| Formula | Symmetry | System | Theory | Remark | Lowest optical phonon frequency at Γ (imaginary shown as negative) [1/cm] |
|---|---|---|---|---|---|
| Se$_2$O | C2, No. 5 | - | optPBE-vdW | doubtful: it relaxed to a cell whose proportions differ from the given one's by over 8% | 115.0 |
| Na$_2$ThP$_2$ | P$\bar{3}$m1, No. 164 | - | PET-OMat-S+D3(BJ) (machine-learned potential) | - | 129.0 |
| LaAuF6 | Fm-3m | - | r2SCAN meta-GGA | - | -292.2 |
| ScBiO$_3$ | Cc, No. 9 | (001) in-plane biaxial strain of -3% | DFT (PBEsol) | - | 10.78 |